Calculated properties

compound, case, method, remark, result
the reaction Ta((CH3)3CN)* → Ta* + (CH3)3CN* on Al-terminated Al3Ta(110) precovered with 17.2 Al per nm², 1.4 nm² cell, optB88-vdW//rev-vdW-DF2, "the same calculation in rev-vdW-DF2 missed its lab check on clean surfaces' barriers; the barrier may be far too high, as the path may not begin at the reactant's lowest pose; the surface itself rearranges; a lower path, on which other bonds change too, may exist; the clean surface was searched harder than the layer; only an estimate, as no saddle converged", "change in apparent activation energy relative to the clean surface, both measured from the gas phase 0.77 eV"
ZnSe (F-43m) with Cl replacing 3.12% of the Se atoms (6.9×10²⁰ cm⁻³), "neutral dopants in a periodic supercell, undoped r2SCAN lattice parameters", r2SCAN, not checked against measurements, "shift of the Fermi level relative to the conduction band edge due to spin-orbit coupling (rigid-band undoped host, same electron count) 0.002 eV"
amorphous GeS2, "one Kr atom, at one cell's bottleneck, centred 1.94 Å from the nearest atom of the undisturbed glass, closest contact Kr to S 3.22 Å", PBE0-D3(BJ) on r2SCAN+rVV10 geometries, not checked against measurements; a learned potential made the glass, "activation energy of permeability (peak of the lowest-barrier path across the glass, gas-phase reference) 0.94 eV; energy barrier for diffusion along the easiest path through the glass (highest point minus lowest-energy site) 1.10 eV"
reaction C₂H₅* + O* → CH₃CH* + OH* on the Ir(100) surface, -, rev-vdW-DF2, not checked against measurements, "reaction energy relative to isolated adsorbed species, without coadsorbate interactions -0.52 eV"
bare InP(110) surface, "band of the C-H stretch of CH3 bonded to N (the higher in wavenumber of 2 such; one mode per cell) at the reacting site after the step SiMe3(NMe2) → SiMe3* + NMe2*, A_cell = 1.5 nm²", PBEsol, "not checked against measurements; the product may have lower forms; rough, from few k-points", "absolute IR intensity A per cell (E ∥ surface, both directions summed) 6.0 km/mol"
"HfO₂ in the tetragonal P42/nmc structure with Ba replacing 6.25% of the cations, charge-balanced by vacancies on 3.12% of the O sites", "epitaxially strained to the (111) plane of the polar phase at +2% biaxial strain, in its own lowest-energy orientation, single Hf₃₀Ba₂O₆₂ SQS", LDA, "not checked against measurements; the tetragonal cell is distorted, and is tetragonal only on average", mean electronic dielectric constant 5.06
AlN (aluminum nitride), "Al(N) defect, N↑ − N↓ equivalent to 1 μB at q = +3 and 0 μB at q = +2, higher-lying local minimum at q = +2", DD-r2SCAN, one charge is never the lowest (negative U); a lower electronic state was found; such values missed their lab check, "E_rel (q = +3, from the q = +2 geometry) 0.87 eV; Huang–Rhys factor in charge state +3, starting from the geometry of charge state +2 18; effective harmonic phonon energy of the q = +3 potential energy curve in the +3/+2 configuration coordinate diagram 42 meV; E_rel (q = +2, from the q = +3 geometry) 0.89 eV; Huang–Rhys factor in charge state +2, starting from the geometry of charge state +3 17; effective harmonic phonon energy of the q = +2 potential energy curve in the +3/+2 configuration coordinate diagram 44 meV"
the gas-phase oxygen transfer Ir(hfac)(CO) + N2O → IrO(hfac)(CO) + N2, hfac: hexafluoroacetylacetonate, ωB97M-V//ωB97X-D3(BJ), this method missed its lab check on activation energies; strong spin-orbit coupling is left out; a far lower saddle may exist, transition-state enthalpy relative to the separated reactants at 298 K for the triplet pathway 72.0 kJ/mol
CH₂ on the (100) surface of rhodium, -, optB88-vdW//rev-vdW-DF2, the same calculation in rev-vdW-DF2 missed its lab check, reaction energy of formation from gaseous CH₄ and gaseous H₂ 0.69 eV
In at the coincidence interface of Ru(0001) with bcc Ta(110), "one solute atom per 0.76 nm², matched at 6:5 surface cells, rotated by 19.5°, Ta strained by 0.2% and -1.8%", PBEsol, "the same calculation in r2SCAN missed its lab check; an idealized interface, with no sites tried inside the Ta; the conductor would break within itself first", "Rice-Wang ΔW_sep per solute, solute retained on the cleaved Ta surface (< 0 embrittling) -1.07 eV"
normal As–As bond plus one extra O atom near the interface of Al₂O₃ with As-terminated In₀.₅Ga₀.₅As(001), "in the In₀.₅Ga₀.₅As, 1.2 Å away from interface 1 with Al₂O₃, top (001) face, arsenic termination", r2SCAN, one site in one model; the passivant doesn't stay bonded at the defect; the defect moves or rebonds away from this site; not checked against measurements, "passivation reaction energy Er (products minus reactants) using O₂ molecules as the reference, with the Fermi level halfway between the In₀.₅Ga₀.₅As band edges -2.75 eV; passivation reaction energy (negative if exothermic) from H2O, releasing H2 (Fermi level at mid-gap of In0.5Ga0.5As) -0.26 eV"
5-layer stack of H-MoTe2 in AbA BcB CaC BcB CaC stacking, "sites labeled bottom to top, uppercase for anions and lowercase for cations", rev-vdW-DF2, not checked against measurements, fixed lattice constant (a = a_monolayer) 3.523 Å; dipole potential step (upper vacuum relative to lower vacuum) -117.1 mV; vertical electric polarisation P_2D (upwards taken as positive) -1.037 pC/m